Computed values

At the r2SCAN+rVV10//rev-vdW-DF2 level, an adlayer of CH on Al/Cu-terminated θ-CuAl2(101) (1.41 nm² cell) (remark: not checked against measurements; the surface itself rearranges) shows an adsorbate formation energy averaged over the layer, 4.3 nm⁻², with chemical potentials set by CH4(g) and H2(g) of 1.67 eV and an adsorbate formation energy averaged over the layer, 6.4 nm⁻², with chemical potentials set by CH4(g) and H2(g) of 1.66 eV. According to PBEsol ΔSCF on r2SCAN+rVV10 geometries, a C atom (in C2H4; bonded to 2 H and C, and to 3 W of the surface) of the adsorbed product of the step Et* → CH2=CH2* + H* (earlier: Et is adsorbed alone) on bare W(110) (coverage 0.88 per nm²) (remark: not checked against measurements; the product may have lower forms) has a C 1s binding energy shift with respect to C bound to 3 H and another C in gaseous C2H6 (adsorbate-free surface's work function added) of -1.10 eV. At the B3LYP-D4/C-PCM with no outer waters level, [Ti(HPO4)2(OH)2(H2O)]2- (solvent: water) (distorted octahedral, singlet, ligand bound by 3 phosphoryl O, protonated at phosphoryl O ×2; ligand, in any protonation state: phosphate) shows a highest normal-mode frequency (harmonic) of 3812 cm-1. According to TASK on r2SCAN+rVV10 geometries, a wurtzite Al0.67Sc0.33N(0001) film sandwiched between Ti-terminated TiN(111) electrodes under short-circuit conditions (8 cation planes thick, ordered alloy with zigzag chains of the rarer cation, rock-salt TiN strained to fit the film, abrupt single-domain model, with Ru in place of the metal of the electrode's first plane at its top interface) (remark: not checked against measurements; the electrode is strained by up to 5.6%; an electrode reconstructed) has an up-minus-down polarization difference in n-type SBH, averaged over both electrodes of -0.55 eV. According to binary-encounter-Bethe (BEB) theory on G0W0 levels//ωB97X-D3(BJ), gaseous NOI (name: iodooxonitrogen) (remark: this method missed its lab check) has a peak electron-impact total ionization cross section (TICS) of 8.59 Å². At the r2SCAN+rVV10 level, polar orthorhombic (Pca21) Hf0.5Zr0.5O2 with Ba on 3.12% of the cation sites and compensating vacancies on 1.56% of the O sites ((001) film at -2% biaxial strain, one quasi-random Zr16Hf15BaO63 cell, uniform polarization reversal with the polar and spacer layers swapping roles) shows a cell volume per cation at the saddle point of 32.99 Å^3 and a calculated band gap Eg (at the transition state) of 4.29 eV. According to r2SCAN meta-GGA, Ir on Sc's site in ScAl7N8 (space group Cm) (an ordered alloy) has a Q_Bader(Ir), q = +3 of 1.46 e, a Q_Bader(Ir), q = +2 of 1.30 e, a Q_Bader(Ir), q = +1 of 1.07 e, a Q_Bader(Ir), q = 0 of 0.80 e, a Q_Bader(Ir), q = -1 of 0.44 e and a Q_Bader(Ir), q = -2 of -0.07 e. At the LAK on r2SCAN geometries level, an O atom (bonded to 2 Ga and 2 Zn; 2.48 Å from the defect) at an O vacancy (charge 0; the missing O was bonded to 2 Ga and 1 Zn; nearest metals Ga at 1.2 Å, Ga at 1.7 Å, Zn at 2.7 Å, Ga at 3.1 Å and Zn at 3.3 Å) in non-crystalline Ga-Zn oxide of metal composition Ga:Zn = 1:1 (remark: such values missed their lab check; a learned potential made the glass) shows a C_Q (e²qQ/h) of ¹⁷O of -2.90 MHz. At the CCSD(T)//ωB97X-D3(BJ) level, the gas-phase ligand exchange SiHCl3 + SiH4 → SiH2Cl2 + SiH3Cl (remark: not checked against measurements) shows a ΔH‡(298 K) relative to separated reactants on the singlet surface of 198.7 kJ/mol. According to PBE0-D3(BJ)/SMD//B3LYP-D4, aqueous Cd-Te scission with HBr as the etching species (Cd(OH)(H2O)2-TeH cluster for CdTe) (pathway with the new ligand coordinating to the metal first, 3 additional explicit waters, preformed etchant complex at 1 mol/L) (remark: this method missed its lab check; the change with temperature is unreliable; the metal has fewer neighbors than in many solids, so may react far more easily than its film; the metal may hold too few waters; ωB97M-V's barriers on metals are below measured ones) has a log₁₀(k_TST/s⁻¹) per bond (80 °C, [preassociated etchant] = 1 M) of 3.9. At the r2SCAN on HSE06 geometries level, the point defect Li_Ga in beta-Ga2O3 (space group C2/m, no. 12) (charge -1, spin 1/2, on the Ga site with 4 O at a mean 1.84 Å, about Cs symmetry, nucleus: Ga with 4 O at 1.78 to 1.88 Å, 3.48 Å from the atom with the most spin, mean of 2 alike) (remark: the isotropic part lacks core polarization; in a test radical the isotropic part was over 25% off the all-electron value) shows a Fermi contact term for ⁶⁹Ga of -9.35 MHz and an axial hyperfine coupling constant b of ⁶⁹Ga (with A∥ = a + 2b) of 0.34 MHz. At the r2SCAN meta-GGA level, a Ga atom (bonded to 4 O; 3.28 Å from the defect) at an O vacancy with two H 3.5 and 4.1 Å away (charge 0; as two H on metals; the missing O was bonded to 1 In and 2 Ga; the metals nearest to the vacant site are Ga at 2.0 Å, In at 2.0 Å, Ga at 2.3 Å, In at 3.0 Å and In at 3.5 Å) in amorphous In-Ga oxide (In:Ga = 1:2) (remark: such values missed their lab check; a learned potential made the glass; the sign means little, as η is near 1) shows a NQCC C_Q for Ga-71 of 13.3 MHz and a quadrupole asymmetry parameter η of 1. According to LAK on r2SCAN geometries, a Ga atom (neighbours O at 1.82, 1.83 and 1.88 Å; H at 1.61 Å; nearest metal Zn at 2.91 Å; 1.61 Å from the defect) at an O vacancy holding two H (charge 0; as two H on metals; the missing O was bonded to 1 Ga and 3 Zn; nearest metals Ga at 1.6 Å, Zn at 2.1 Å, Zn at 2.2 Å, Zn at 2.7 Å and Zn at 3.4 Å) in amorphous In-Ga-Zn oxide (In:Ga:Zn = 1:3:6) (remark: such values missed their lab check; a learned potential made the glass) has a NQCC C_Q for Ga-71 of 8.3 MHz and a quadrupole asymmetry parameter η of 0.19. According to r2SCAN+rVV10//rev-vdW-DF2, the decomposition of SiH2I2* to SiH2I* + I* over silicon-terminated C54 TiSi2(111) with additional preadsorbed silicon (8.8 atoms/nm²) (1.36 nm² surface supercell) (remark: not checked against measurements) has a ΔE_rxn (species adsorbed separately) of -0.78 eV. At the rev-vdW-DF2 on r2SCAN+rVV10 geometries level, the reaction B-O + HCl → B-Cl + H-O of one molecule with one B-O bond in BSG dielectric containing four boron atoms per 15 silicon atoms (represented by Si30B8O72) (single site chosen for a low-energy product: bond length 1.37 Å, B under attack with 3 O neighbors, departing O with 2 B neighbors and a bond angle of 130°) (remark: not checked against measurements; the glass is a bond-switching model) shows an initial-state energy (molecule next to the bond) referenced to the free gas and the bare glass of -0.44 eV. At the r2SCAN molecular dynamics level, the recoil ejection of S from the surface of initially bare Cu(110), then modified (added S: 8.4 per nm²) (kick along the outward normal to the S atom, which has 4 S-Cu bonds to the surface and is outermost, 0.72 nm² cell at 0 K, one trajectory after a recoil of 6.292 eV) shows an E⊥(S) at t = 8.74 fs of 5.68 eV, an E⊥(S) at t = 18.4 fs of 4.46 eV, an E⊥(S) at t = 27.53 fs of 3.37 eV, an E⊥(S) at t = 40.1 fs of 2.41 eV, an E⊥(S) at t = 54.72 fs of 1.57 eV and an E⊥(S) at t = 75.26 fs of 0.88 eV. According to harmonic transition-state theory on rev-vdW-DF2, the reaction Ir(MeCp)(cod)* → Ir(cod)* + (MeCp)* on Ir(211) precovered with 1.1 (MeCp) per nm² (1.82 nm² cell, cod: 1,5-cyclooctadiene) (remark: this method missed its lab check on clean surfaces' barriers; an adsorbate's ring lies on the surface, and has nearly left its metal; may be too fast, as any rise to the separated fragments isn't counted) has a decadic logarithm of the forward rate coefficient in s⁻¹ at 200 °C of 12.1, a decadic logarithm of the forward rate coefficient in s⁻¹ at 300 °C of 12.3 and a decadic logarithm of the forward rate coefficient in s⁻¹ at 400 °C of 12.3. According to ωB97M-V//ωB97X-D3(BJ), gaseous MgH(NEt2) (name: (diethylamido)hydridomagnesium) has an E(cation, optimized) − E(cation, neutral geometry) of -0.24 eV. At the r2SCAN on HSE06 geometries level, N on O's site next to N on O's site in hexagonal La2O3 (space group P-3m1) (charge +1, spin 1/2, on the O site with 6 La at a mean 2.73 Å and the O site with 4 La at a mean 2.39 Å, about Cs symmetry, nucleus: O with 4 La at 2.35 to 2.43 Å, 4.96 Å from the atom with the most spin) (remark: this charge is never the stable one; in a test radical the isotropic part was over 25% off the all-electron value) shows an isotropic hyperfine parameter a for ¹⁷O of -3.03 MHz and a uniaxial hyperfine constant b of the oxygen-17 nucleus (A∥ = a + 2b) of -0.83 MHz. According to r2SCAN meta-GGA, a B_C-S_C pair in 4H-SiC (lowest formation energy configuration for each q) (remark: not checked against measurements) has a lowest diagonal component of the elastic dipole tensor in its principal axes, for charge state -1 and a Fermi level at the valence band edge (positive if it swells the crystal) of 20.4 eV, a middle principal elastic dipole moment at charge -1, Fermi level at VBM (sign convention: positive expands the crystal) of 23.2 eV and a largest principal elastic dipole component, q = -1, Fermi level referenced to and set at the VBM (positive sign for lattice dilation) of 24.9 eV. At the r2SCAN+rVV10 level, the reaction Y-O-H* + SiH3(NiPr2) → Y-O-SiH3* + HNiPr2 (next cycle's ligand exchange; following O-H* + YCp3 → O-Y(C5H5)2* + CpH and then O-Y(C5H5)2* + H2O → O-Y(C5H5)(OH)* + CpH and then O-Y(C5H5)(OH)* + H2O → O-Y(OH)2* + CpH; the grafted Y is bonded to three O and one OH of the surface) on α-cristobalite SiO2(101) at a hydroxyl coverage of 4.9 nm⁻² (one OH per silanol Si) (1.63 nm² surface cell) (remark: a surface group had already gained or lost an atom, unlike in the equation; the reference surface relaxed to a lower form; the starting fragment isn't quite the equation's; charges from the smooth valence density) shows an atoms-in-molecules (Bader) charge on the reacting oxygen in the activated complex of -1.49 e, an atoms-in-molecules (Bader) charge on the reacting hydrogen in the activated complex of 0.58 e, an atoms-in-molecules (Bader) charge on the reacting silicon in the activated complex of 2.79 e and an atoms-in-molecules (Bader) charge on the reacting nitrogen in the activated complex of -1.35 e. At the harmonic transition-state theory on rev-vdW-DF2 level, the reaction Ru(C2H5)Cp(CO)2* + H* → Ru(C2H5)(CO)2* + CpH* on Ru(10-11) (remark: this method missed its lab check on barriers; the saddle is only one stage's, and another may be higher; DFT didn't follow the whole path) shows a common logarithm of the rate constant of the forward reaction in s⁻¹ per site, at 200 °C and unit coverages of 4.4, a common logarithm of the rate constant of the forward reaction in s⁻¹ per site, at 300 °C and unit coverages of 6.0, a common logarithm of the rate constant of the forward reaction in s⁻¹ per site, at 400 °C and unit coverages of 7.2 and a lg(k_rev/s⁻¹) at 300 °C, site-normalised, unit coverages of -1.4. At the RPBE//rev-vdW-DF2 level, C2 adsorbed on Ru/Si-terminated CsCl-type RuSi(110) precovered with 14.4 Si per nm² (0.97 nm² surface supercell) (remark: the same calculation in rev-vdW-DF2 missed its lab check on clean surfaces) shows a formation energy relative to CH4(g) and H2(g) of 4.74 eV and a change in adsorption energy relative to the clean surface (positive = weaker binding) of -0.19 eV. According to harmonic transition-state theory on rev-vdW-DF2, the surface step Mo(acac)3* → Mo(acac)2* + acac* on a slab of Mo(110) carrying 1.1 preadsorbed acetylacetonate per nm² (1.75 nm² cell, acac: acetylacetonate) (remark: this method missed its lab check on clean surfaces' barriers; the barrier may be far too high, as the path may not begin at the reactant's lowest pose; the layer rearranges into a higher form than its reference, and a lower one may exist; close to its periodic image, so may depend on the cell's size; the search may have missed a lower arrangement of the layer; no saddle, and the path may rise further; may be too fast, as any rise to the separated fragments isn't counted) has a log10 of the reactive sticking probability at 300 °C, assuming no blocking by the layer of 0.0. According to HSE06 on r2SCAN geometries, an H atom (neighbours Ga at 1.74 Å (which has 4 O), In at 1.99 Å (5 O); nearest O at 2.48 and 2.48 Å) at an O vacancy holding two H (charge 0; as two H on metals; the missing O was bonded to 1 In and 2 Ga; nearest metals Ga at 2.0 Å, In at 2.0 Å, Ga at 2.4 Å, Ga at 3.0 Å and Ga at 3.2 Å) in non-crystalline In-Ga oxide of metal composition In:Ga = 1:5 (remark: such values missed their lab check, which had only other elements; a learned potential made the glass) has a ²H quadrupolar coupling constant (C_Q) of 0.040 MHz and a quadrupole asymmetry parameter η of 0.84. At the r2SCAN+rVV10 level, the reaction O-H* + Sn(NMe2)4 → O-Sn(NMe2)3* + HNMe2 (first ligand exchange) on hydroxylated monoclinic ZrO2(-111) with 2.3 terminal OH, 2.3 bridging OH and 2.3 H2O per nm² (surface cell area 1.33 nm²) (remark: this method missed its lab check on barriers; a barrierless path may exist; a lower path may exist; the path ends above the lowest product, and the step's own rise may be far lower) shows an energetic span δE, max(Ej − Ei) with state j after state i, desorption included of 1.07 eV. At the r2SCAN+rVV10//rev-vdW-DF2 level, the elementary step Al(CH3CH(CH2)CH3)F2* → F* + Al(CH3CH(CH2)CH3)F* on the Al termination of NiAl(100) (remark: the same calculation in rev-vdW-DF2 missed its lab check) shows a transition-state energy relative to the adsorbed reactant of 0.54 eV and a transition-state energy relative to the gas-phase reactant of -2.46 eV. According to r2SCAN+rVV10, the reaction N-H* + P(NMe2)3 → N-P(NMe2)2* + HNMe2 (first ligand exchange) on β-Si3N4(0001) with respective NH2 and NH surface densities of 6.0 and 6.0 nm⁻² (1.50 nm² surface cell) has a vacuum-aligned highest occupied eigenvalue of the initial slab of -4.24 eV, a pre-reaction slab LUMO (vs. vacuum) of -0.54 eV, a Δμz per cell at the TS relative to the surface before reaction (z along the outward normal) of 0.37 e Å and a net Hirshfeld charge on the reacting H centre at the saddle point of 0.09 e. According to HSE06 hybrid DFT, an O vacancy with added 2 H near the interface of HfO2 on GaN(0001) (0.8 Å into the amorphous HfO2 from interface 1, the Ga face, (0001), of GaN against HfO2) (remark: one site in one model) has a total spin magnetization in charge state +2 of 0.00 Bohr magnetons. At the ωB97M-V/SMD//B3LYP-D4 level, the aqueous cleavage of the Si-N bond of Si(NH2)2-NH in the ring Si(NH2)2NH(SiH2NH)3 (a cluster model of silicon nitride) by F⁻ (3 further explicit waters, etchant at 1 mol/L, associative path) (remark: this method missed its lab check) shows an E_elec(TS3, Si–N cleavage) − ΣE_elec(isolated reactants) of 9.3 kJ/mol and a product complex (PC) electronic energy relative to infinitely separated reactants of -74.5 kJ/mol. According to r2SCAN meta-GGA, an O atom (bonded to 1 Ga and 2 Zn; to 1 In and 2 Zn without the defect; 2.90 Å from the defect) at an O vacancy holding two H (charge 0; as two H on metals; the missing O was bonded to 1 In, 1 Ga and 1 Zn; nearest metals Ga at 1.7 Å, Zn at 2.0 Å, In at 2.6 Å, Zn at 3.0 Å and In at 3.6 Å) in InGaZnO4 (amorphous, low density, 5.24 g/cm³) (remark: not checked against measurements; a learned potential made the glass; includes a lasting rearrangement of the glass; with the core hole its sign may differ) has an initial-state O 1s binding energy relative to the average for oxygen in the defect-free film of 0.09 eV and a defect-induced initial-state shift in the O 1s binding energy of the same atom of 0.55 eV. At the r2SCAN+rVV10 on rescaled r2SCAN geometries level, B trapped at a vacancy of C in V2AlC (space group P63/mmc, no. 194) (6-fold V-coordinated B, relative to the defect-free host, chemical potentials of α-rhombohedral B and pure C) (remark: not checked against measurements) shows an energy of solution ΔE_sol (ZPE not included) of 0.79 eV.